Bis(ethylcyclopentadienyl)ruthenium adsorbed on a full inhibitor layer of butyltrihydroxysilane (bound by Si(nBu)(OH)3 → SiC4H11O3* + H*; 2.8 per nm²), less one molecule per cell, on methylated amorphous SiO2 as a model for SiOCH, with 2.8 Si–CH3 nm⁻² and 1.4 OH nm⁻² (1.45 nm² cell, gas at 10 Pa) was studied in transition-state theory on rev-vdW-DF2//r2SCAN+rVV10 (remark: not checked against measurements; one patch of a glass that a learned potential made; the slab may have a lower form; with estimated vibrations), where its log₁₀ of the equilibrium fractional surface coverage of the undissociated molecule at 250 °C, reactions excluded equals -7.4.
Bis(cyclopentadienyl)dimethylhafnium adsorbed on a full inhibitor layer of pyridine (bound by pyridine → pyridine*; 2.5 per nm²) on clean (0001) facet of Ru (1.57 nm² cell, gas at 10 Pa) was studied in transition-state theory on r2SCAN+rVV10 (remark: not checked against measurements; with estimated vibrations), where its log₁₀ of the equilibrium fractional surface coverage of the undissociated molecule at 250 °C, reactions excluded equals -6.9.
Benzenethiol adsorbed on amorphous Si3N4 surface with 4.3 NH2 nm⁻² and 4.3 NH nm⁻² (1.16 nm² cell, gas at 10 Pa) was studied in transition-state theory on optB88-vdW//r2SCAN+rVV10 (remark: not checked against measurements; one patch of a glass that a learned potential made; the slab has a lower form), where its log₁₀ of the equilibrium fractional surface coverage of the undissociated molecule at 250 °C, reactions excluded equals -5.2.
Tetrakis(dimethylamido)hafnium adsorbed on a full inhibitor layer of (diethylamino)trimethylsilane (bound by SiMe3(NEt2) → SiC7H18N* + ½ H2; 2.0 per nm²), less one molecule per cell, on bare W(110) (1.48 nm² cell, gas at 10 Pa) was studied in transition-state theory on rev-vdW-DF2//r2SCAN+rVV10 (remark: not checked against measurements; with estimated vibrations), where its log₁₀ of the equilibrium fractional surface coverage of the undissociated molecule at 250 °C, reactions excluded equals -6.1.